Computed values

ZrTi3Fe4 [P4/mmm], neutral H interstitial (H(i)), 32-atom cell / optPBE-vdW / average DOS within approximately ±0.4 eV of the Fermi level 0.618 states/eV per atom / spin polarization P close to the Fermi level 4.52 % / net spin magnetization integrated over the cell 0.583 μB / maximum atom-resolved spin moment 0.274 μB
WMo2VSe8 [Pmm2], neutral interstitial Mo (Mo(i)), 24-atom cell / r²SCAN-L (remark: doubtful: the cells may differ in a second way, such as a distortion that only some of them made, so their differences needn't come from the stated change) / average DOS within approximately ±0.4 eV of the Fermi level 0.246 states/eV per atom
Mg4Ag3 [R-3], neutral vacant Ag site (Va(Ag)), 28-atom cell / HSE12s (remark: doubtful) / average DOS within approximately ±0.4 eV of the Fermi level 0.299 states/eV per atom
Zr3PtPd2Al3 [P31m], Ni dopant on a Pd site (Ni(Pd)), 1 in 6 / GGA-PBEsol / average DOS within approximately ±0.4 eV of the Fermi level 0.641 states/eV per atom
Ti6Ir7Al16 [Fm-3m] / optB86b-vdW / average DOS within approximately ±0.4 eV of the Fermi level 0.555 states/eV per atom
NpAl4 [Imma] / PBEsol+SOC (remark: not the ground state) / average DOS within approximately ±0.4 eV of the Fermi level 1.255 states/eV per atom / maximum atom-resolved spin moment 3.157 μB / largest magnitude of the atomic orbital moment μL 3.037 μB
TiIr3O8 [R-3], Cl substituting for O (next to 3 Ir), 1 in 16 / MVS / average DOS within approximately ±0.4 eV of the Fermi level 0.489 states/eV per atom
NiCu7 [P2/m], neutral vacant Cu site (Va(Cu)) (site 2 of 5), 32-atom cell / N12 / average DOS within approximately ±0.4 eV of the Fermi level 0.417 states/eV per atom
rock salt chromium nitride, Si dopant on a Cr site (Si(Cr)), 1 in 16 / HSE06 hybrid DFT (remark: not the ground state) / average DOS within approximately ±0.4 eV of the Fermi level 0.070 states/eV per atom / spin polarization P close to the Fermi level -23.87 % / maximum atom-resolved spin moment 2.664 μB
TaNb5C3 [R3], neutral vacant Nb site (Va(Nb)) (site 2 of 3), 36-atom cell / GGA-PBEsol / average DOS within approximately ±0.4 eV of the Fermi level 0.563 states/eV per atom
MnFeGa [I4mm], Ni dopant on a Fe site (Ni(Fe)), 20% Ni / AM05 / average DOS within approximately ±0.4 eV of the Fermi level 0.917 states/eV per atom / spin polarization P close to the Fermi level 14.87 % / net spin magnetization integrated over the cell 3.269 μB / maximum atom-resolved spin moment 1.049 μB
dicobalt silicide (Co2Si) [Pnma], Au dopant on a Co site (Au(Co)) (site 2 of 2), 1 in 16 / r²SCAN+rVV10 / average DOS within approximately ±0.4 eV of the Fermi level 0.554 states/eV per atom / spin polarization P close to the Fermi level -29.81 % / net spin magnetization integrated over the cell 11.36 μB / maximum atom-resolved spin moment 1.222 μB